According to PBEsol+DMFT, Ag4 Co3 Ir1 Te8 (R-3m) (-3% equibiaxial strain in (0001)) has a max. long-lived d moment (PM state) of 0.187 μ_B, a largest instantaneous d-shell magnetic moment of 1.312 μ_B and a quasiparticle mass renormalization of 1.200.
At the vdW-DF level, CaZn3O4 (Cm) (P1 order with 46% unlike pairs) (remark: doubtful: a label or description may not fit the structure that was computed) shows a ΔE vs. Cm order of -18.60 meV per atom.
At the PET-OMat-S+D3(BJ) (machine-learned potential) level, C2 Cl4 N3 P1 (Cmcm) (-1.5% equibiaxial strain in (010)) shows an elastic strain energy of 0.556 meV per atom and a ⟨σ_∥⟩ (tension positive) of -0.322 GPa.
At the AM05 level, Ag1 In2 Na1 Te4 (I-4) (remark: doubtful: it includes the strain energy of another functional's geometry) shows a heat of formation of -0.38 eV per atom.
According to GGA-PBEsol, Au7 Mn1 (Fm-3m) (using the MnRh7 cell parameters) has a density of states within about 0.4 eV of the Fermi energy of 0.493 states/eV per atom and a largest single-site spin moment (m_max) of 3.686 μ_B.
At the GGA-PBEsol level, HfPo (F-43m) (remark: without LO-TO splitting) shows a top zone-centre optical mode of 138 1/cm.
According to DFT-LDA, MoTaS4 (P-6m2) (-1% uniaxial strain along [0001]) has a density of states within about 0.2 eV of the Fermi energy of 0.410 states/eV per atom, an elastic strain energy of 0.469 meV per atom and a tension-positive uniaxial stress of -0.894 GPa.
According to r2SCAN+D4, C22H12S2 (P2_1) has an average electron effective mass of 1.89 m₀.
At the SevenNet-0 (machine-learned potential) level, N6 S1 Sb4 (Pnnm) shows a heat of formation of 0.82 eV per atom.
At the r²SCAN level, Ni6AlTe2 (I4mm) (-1.5% uniaxial strain along [001]) shows an average transverse strain of 0.659 %.
At the r²SCAN level, HfTiZr2Ni2Si6 (Cm) shows a density of states within about 0.4 eV of the Fermi energy of 0.571 states/eV per atom.
According to GGA-PBEsol, Pr1 Sb1 Sc1 (I4/mmm) has a cell volume per atom of 26.6 Å³ per atom.
According to PBEsol+U+D3(BJ), double perovskite Cs2NaInCl6 has an average electron effective mass of 0.42 m₀.
At the MVS level, ferberite (FeWO4) (P2/c) (+0.75% biaxial strain in the (001) plane) shows an optical reflectance for 589 nm light of 11.09 %, a refractive index at 589 nm of 1.974, an extinction coefficient κ (λ = 589 nm) of 0.189, a refractive index at 193 nm of 1.794 and an extinction coefficient κ (λ = 193 nm) of 1.255. In experiments on unstrained FeWO4 (ferberite, P2/c), the refractive index is 2.4 (at 671 nm).
At the GGA-PBEsol level, NiFe2Se4 (C2/m) shows a density of states within about 0.2 eV of the Fermi energy of 0.779 states/eV per atom, a spin polarization P close to the Fermi level of 6.55 % and a largest single-site spin moment (m_max) of 0.702 μ_B.
At the r²SCAN level, Bi1 Hf1 (P6_3/mmc) shows a heat of formation of -0.10 eV per atom.
At the WC level, C4H16Cl6N2Pt (Immm) (under uniaxial strain of -2.4% in the [100] direction) (remark: doubtful) shows an average electron effective mass of 2.36 m₀.
At the mTASK level, C2 Cl3 N1 (P2_1/c) (at 1.5 gigapascals) shows a calculated direct band gap of 5.894 eV.
At the MACE-MPA-0 (machine-learned potential) level, As1 Ga1 In2 P2 (Cm) shows a lowest zone-center optical phonon frequency (negative if imaginary) of 67.35 1/cm.
According to EAM (force field), Au2 Fe4 Pt1 (Cmmm) has a cell volume per atom of 13.2 Å³ per atom.
At the HSE12+SOC level, pyrite-type IrSe2 shows a density of states within about 0.4 eV of the Fermi energy of 0.602 states/eV per atom.
According to GGA-PBEsol, ordered Sn2.5Ge0.5C2 (Cm) has a calculated E_g of 0.00 eV.
According to GGA-PBEsol, Li2 Rb1 Te2 Tl1 (P4mm) (remark: without LO-TO splitting) has a top zone-centre optical mode of 323 1/cm.
At the PET-OMat-S (machine-learned potential) level, Mo1 O5 W1 (Amm2) shows a cell volume per atom of 14.1 Å³ per atom.
According to HSE, Cd1 O8 Sc4 Sr1 (P-31m) has a heat of formation of -2.86 eV per atom.
At the AM05 level, Ag2 As1 Ga1 Se4 (I-4) shows a hole conductivity effective mass (directional harmonic mean) of 0.622 m₀ and a median optical transition energy E_med of 2.758 eV.
According to rev-vdW-DF2, O2 S1 (Aea2) (at 2 gigapascals) has an average electron effective mass of 1.96 m₀.
According to r²SCAN, ordered TiS0.5Se0.5Te (R3m) (remark: doubtful: it includes the strain energy of another functional's geometry) has a heat of formation of -1.00 eV per atom.
According to HISS, Mn2AlB2 MAB phase (+2.4% equibiaxial strain in (100)) (remark: doubtful: the cells may be in different spin or electronic states, so their differences needn't come from the stated change) has a total magnetic moment per atom of 1.18 μB/atom.
According to TM, As1 Bi2 In5 Sn1 Te1 (P1) has a calculated E_g of 0.00 eV.
At the GGA-PBEsol level, Co1 F2 Hg1 (R-3m) (noncollinear tetrahedral spin configuration) shows a total magnetic moment per atom of 0.00 μB/atom.
According to r²SCAN, C1 Ge1 Si5 Sn1 (P222) (under uniaxial strain of +1.5% in the [001] direction) has a cell volume per atom of 19.1 Å³ per atom.